Simulation summary

Within r2SCAN, amorphous In₀.₃₈Zn₀.₃₅Ga₀.₂₇O₁.₃₂₅ (remark: a learned potential made the glass) is found to have a static dielectric constant of 14.477.

amorphous Al₀.₇₆B₀.₁₅Si₀.₀₉O₁.₅₄₅ was studied in r2SCAN (remark: a learned potential made the glass), where its static dielectric constant equals 7.636.

amorphous Ta₂O₅-HfO₂-Al₂O₃ (31.9 mol% HfO₂ and 7.6 mol% Al₂O₃, balance Ta₂O₅) was studied in r2SCAN (remark: a learned potential made the glass), where its static dielectric constant equals 17.394.

Within r2SCAN, amorphous Zn48Ga22Sn18In12 oxide (remark: a learned potential made the glass) is found to have a static dielectric constant of 13.446.

amorphous In₀.₆₂Zn₀.₃₈O₁.₃₁ was studied in r2SCAN (remark: a learned potential made the glass), where its static dielectric constant equals 13.643.

Within r2SCAN, amorphous As₁₅Ge₁₃Se₇₂ (remark: a learned potential made the glass) is found to have a static dielectric constant of 8.384.

amorphous Hf₀.₅₇Zr₀.₄₃O₂ was studied in r2SCAN (remark: a learned potential made the glass), where its static dielectric constant equals 22.416.

Within r2SCAN, amorphous Ga64Zn24W12 oxide (remark: a learned potential made the glass) is found to have a static dielectric constant of 11.241.

Within r2SCAN, amorphous Ta₂O₅-SiO₂-TiO₂ (34.1 mol% SiO₂ and 10.9 mol% TiO₂, balance Ta₂O₅) (remark: a learned potential made the glass) is found to have a static dielectric constant of 14.521.

amorphous ZrO₂-Al₂O₃-HfO₂ (31.3 mol% HfO₂ and 20.5 mol% Al₂O₃, balance ZrO₂) was studied in r2SCAN (remark: a learned potential made the glass), where its static dielectric constant equals 17.568.

amorphous B₀.₅₈Si₀.₄₂OxNy (N/(N+O) = 0.07) was studied in r2SCAN (remark: a learned potential made the glass), where its static dielectric constant equals 3.791.

amorphous HfO₂-Ta₂O₅ (28.2 mol% Ta₂O₅, balance HfO₂) was studied in r2SCAN (remark: a learned potential made the glass), where its static dielectric constant equals 17.756.

amorphous La₀.₆₈Sc₀.₃₂O₁.₅ was studied in r2SCAN (remark: a learned potential made the glass), where its static dielectric constant equals 24.637.

amorphous Hf₀.₈₅Al₀.₁₅OxNy (N/(N+O) = 0.35) was studied in r2SCAN (remark: a learned potential made the glass), where its static dielectric constant equals 21.639.

amorphous B₀.₅₂Si₀.₄₈OxNy (N/(N+O) = 0.41) was studied in r2SCAN (remark: a learned potential made the glass), where its static dielectric constant equals 4.937.

amorphous Zr₀.₅₅Hf₀.₂₆Si₀.₁₉O₂ was studied in r2SCAN (remark: a learned potential made the glass), where its static dielectric constant equals 16.862.